We ran r²SCAN on CrCu3TeSe3 (space group R3m) and found that its energy of formation is -0.3 eV per atom.
When In4Se5S (space group Cm) (+1.2% axial strain in the [010] direction) is calculated with HSE06+D3(BJ), the computed smallest direct gap is 1.153 eV, the energy relative to the unstrained cell is 0.986 meV/atom and the uniaxial stress, positive in tension is 1.080 GPa.